{"formula": "VSn₂PtS₈", "sg": "P-3m1", "case": "AFM, alternating (10-10) planes", "xc": "r2SCAN+rVV10", "density [g cm⁻³]": 4.924, "mean nearest-neighbour (NN) spacing [angstrom]": 2.472}